{"compound": "monoclinic ZrO2", "space_group": "P21/c", "system": "Ca on Zr's site next to Cl on O's site, charge -2, spin 1/2, on the O site with 3 Zr at a mean 2.09 Å, about C1 symmetry, nucleus: Zr with 7 O at 2.06 to 2.29 Å, 5.56 Å from the atom with the most spin", "method": "PBEsol on HSE06 geometries", "remark": "not checked against measurements", "quadrupole interaction constant eQV_zz/h for zirconium-91 [MHz]": -25.1}
{"compound": "HfZrO4", "space_group": "Pc", "system": "Au on Hf's site, polar orthorhombic phase, Hf and Zr in alternate (001) planes, charge -2, spin 1/2, about C1 symmetry, nucleus: Zr with 7 O at 2.05 to 2.23 Å, 3.44 Å from the atom with the most spin", "method": "PBEsol on HSE06 geometries", "remark": "not checked against measurements", "quadrupole interaction constant eQV_zz/h for zirconium-91 [MHz]": -20.7}